Computed values

r2SCAN on HSE06 geometries gives a Ti-for-Zr substitution in monoclinic zirconia [P21/c] (charge -1, spin 1/2, about C1 symmetry, nucleus: Zr with 7 O at 2.08 to 2.27 Å, 3.45 Å from the atom with the most spin) (remark: not checked against measurements) a quadrupole coupling eQVzz/h of ⁹¹Zr of -18.4 MHz.
hybrid DFT (HSE06) predicts that Ta on Hf's site in HfZrO4 [Pc] (polar orthorhombic phase, Hf and Zr in alternate (001) planes, charge -2, spin 1/2, about C1 symmetry, nucleus: Zr with 7 O at 2.04 to 2.25 Å, 3.4 Å from the atom with the most spin) (remark: not checked against measurements; this charge is never the stable one) has a quadrupole coupling eQVzz/h of ⁹¹Zr of 25.1 MHz and a field-gradient asymmetry η of 0.86.